Simulation summary

## ordered MgS0.5Se0.5 (P-4m2)
PET-MAD-S 1.6+D3(BJ) (machine-learned potential) results
lowest ω_opt(Γ) (< 0 if imaginary): 107.4 cm⁻¹

## BaTiO3 (Amm2), -2.4% biaxial strain in the (001) plane
DFT (PBEsol) results
lowest ω_opt(Γ) (< 0 if imaginary): 170.1 cm⁻¹
orientationally averaged electronic relative permittivity ε_r,∞: 6.061
long-wavelength refractive index n_∞ averaged over polarisation directions: 2.462
experiment: unstrained BaTiO3 (P4mm): electronic permittivity 5.76 (approximate, square of visible refractive index 2.4); unstrained BaTiO3 (orthorhombic, Amm2): refractive index 2.395 (at 589 nm, least principal value)

## WGeSi (I4mm), at 6 GPa
DFT (PBEsol) results
lowest ω_opt(Γ) (< 0 if imaginary): 196.9 cm⁻¹

## RbCuH2O2 (C2)
DFT (PBEsol) results
lowest ω_opt(Γ) (< 0 if imaginary): -111.9 cm⁻¹

## RbLuS2 (R-3m), on the lattice of CsLuS2
DFT (PBE) results
lowest ω_opt(Γ) (< 0 if imaginary): 53.47 cm⁻¹
orientationally averaged electronic relative permittivity ε_r,∞: 4.758
long-wavelength refractive index n_∞ averaged over polarisation directions: 2.181
optical anisotropy Δn (n_e − n_o): -0.210

## Sn4S7Se (R3m)
PET-OMAD-S+D3(BJ) (machine-learned potential) results
lowest ω_opt(Γ) (< 0 if imaginary): 53.72 cm⁻¹

## CuPt-ordered In0.5Ga0.5As, +3% biaxial strain in the (0001) plane
DFT (PBEsol) results
lowest ω_opt(Γ) (< 0 if imaginary): 48.71 cm⁻¹

## CdSiN2 (R3m), on the lattice of ZnSiN2
DFT (PBE) results
lowest ω_opt(Γ) (< 0 if imaginary): 67.13 cm⁻¹

## SrHfS6, 2D sheet
DFT (PBE) results
lowest ω_opt(Γ) (< 0 if imaginary): 47.16 cm⁻¹

## ScAgBr4 (P2/m)
PBE+D3(BJ) results
lowest ω_opt(Γ) (< 0 if imaginary): 34.16 cm⁻¹
orientationally averaged electronic relative permittivity ε_r,∞: 4.570
long-wavelength refractive index n_∞ averaged over polarisation directions: 2.138

## MgInP2C2 (Pmm2)
PET-MAD-S 1.6 (machine-learned potential) results
lowest ω_opt(Γ) (< 0 if imaginary): -35.67 cm⁻¹

## ordered Si3.5Ge0.5C3 (Imm2)
PET-OMat-S (machine-learned potential) results
lowest ω_opt(Γ) (< 0 if imaginary): 116.9 cm⁻¹

## In2GaPSb2 (P3m1)
r2SCAN+D4 results
lowest ω_opt(Γ) (< 0 if imaginary): 36.66 cm⁻¹

## CuGaW2O8 (P2)
PET-OMat-S+D3(BJ) (machine-learned potential) results
lowest ω_opt(Γ) (< 0 if imaginary): 111.9 cm⁻¹

## NaAl2As2 (R-3m)
rev-vdW-DF2 results
lowest ω_opt(Γ) (< 0 if imaginary): -38.01 cm⁻¹

## MgIn2GeO6 (P4/mmm)
MACE-MPA-0 (machine-learned potential) results
lowest ω_opt(Γ) (< 0 if imaginary): -198.7 cm⁻¹

## RbNiCl3 (P63/mmc), -2.25% biaxial strain in the (0001) plane
r2SCAN meta-GGA results
lowest ω_opt(Γ) (< 0 if imaginary): 45.99 cm⁻¹

## TiSiO4 (Pmc21)
DFT (PBEsol) results
lowest ω_opt(Γ) (< 0 if imaginary): 23.49 cm⁻¹

## As3Fe2AlO9 (Cmmm)
PET-OMat-S (machine-learned potential) results
remark: doubtful: it relaxed to a cell whose proportions differ from the given one's by over 8%
lowest ω_opt(Γ) (< 0 if imaginary): -301.9 cm⁻¹

## ScYAl2O6 (R32)
MACE-MPA-0 (machine-learned potential) results
lowest ω_opt(Γ) (< 0 if imaginary): -214.1 cm⁻¹

## Sr2FeH6 (Fm-3m)
DFT (PBE) results
lowest ω_opt(Γ) (< 0 if imaginary): 136.2 cm⁻¹

## SiTeH2 (P4/mmm)
DFT (PBE) results
lowest ω_opt(Γ) (< 0 if imaginary): 43.89 cm⁻¹

## orthorhombic SiS2 (Ibam)
PBE+D3(BJ) results
lowest ω_opt(Γ) (< 0 if imaginary): 84.95 cm⁻¹
orientationally averaged electronic relative permittivity ε_r,∞: 4.287
long-wavelength refractive index n_∞ averaged over polarisation directions: 2.070

## cubic perovskite BaMoO3 (Pm-3m)
PET-MAD-S 1.6 (machine-learned potential) results
lowest ω_opt(Γ) (< 0 if imaginary): 144.9 cm⁻¹